Calculated properties

| Crystal | Space group | System | Method | Mean atomic volume [Å³/atom] |
|---|---|---|---|---|
| ordered Sc2Te0.5Se2.5 | C2, no. 5 | - | PET-OMat-S (machine-learned potential) | 25.6 |
| Zn4SnSe5 | I4/mmm, no. 139 | - | DFT (r2SCAN) | 20.5 |
| NaCs2SbF6 | Fm-3m, no. 225 | - | PET-OMAD-S (machine-learned potential) | 18.7 |
| SnPbTi4 | P-6m2, no. 187 | - | vdW-DF3-opt1 | 18.2 |
| Cs2Rh2NiS4 | Cm | - | DFT (r2SCAN) | 25.5 |
| LaCoSn6 | P4/mmm | at 1.5 GPa | PET-OMat-S (machine-learned potential) | 26.1 |
| B5P2Bi2Sb | R3m, no. 160 | -3.6% biaxial strain in the (11-20) plane | DFT (PBEsol) | 15.3 |
| SiH3F | P21/c, no. 14 | - | r2SCAN+D4 | 12.8 |